According to LAK on r2SCAN geometries, an In atom (with a share of the trapped electrons; neighbours O at 2.11, 2.21, 2.24 and 2.25 Å; nearest metal Zn at 2.58 Å; 1.52 Å from the defect) at an O vacancy (charge 0; the missing O was bonded to 1 In, 1 Ga and 1 Zn; nearest metals In at 1.5 Å, Zn at 1.7 Å, Ga at 2.7 Å, Zn at 2.9 Å and Zn at 3.5 Å) in InGaZnO4 in a low-density amorphous state at 4.75 g/cm³ (remark: such values missed their lab check, which had only other elements; a learned potential made the glass; includes a lasting rearrangement of the glass) has an indium-115 quadrupolar coupling C_Q of -239 MHz and an electric field gradient asymmetry parameter of 0.57.